Computed values

1. BaIrRhO6 [#149], +0.5% uniaxial strain parallel to [0001]: r²SCAN (remark: without LO-TO splitting) highest Γ-point phonon frequency 694 1/cm
2. NaHgTe [#12]: r2SCAN+rVV10 atomic volume 31.4 Å3/atom
3. In2Se [Cmcm], on the lattice of In2Te: GGA-PBEsol average DOS within approximately ±0.2 eV of the Fermi level 0.307 states/eV per atom
4. Si5C3 [R3m], -2% uniaxial strain along [0001]: r²SCAN ⟨ε⊥⟩ 0.639 %